First-principles data

monoclinic ZrO2 (P2_1/c, #14), complex formed by H at an interstitial site and O-site N, charge +1, spin 1/2, on the O site with 3 Zr at a mean 2.09 Å, about C1 symmetry, nucleus: Zr with 6 O at 2.10 to 2.22 Å, 1 N at 2.22 Å and 1 H at 2.38 Å, 2.22 Å from the atom with the most spin
functional: PBEsol on HSE06 geometries
remark: this charge is never the stable one; the sign means little, as η is near 1
⁹¹Zr quadrupole coupling constant CQ: 14.5 MHz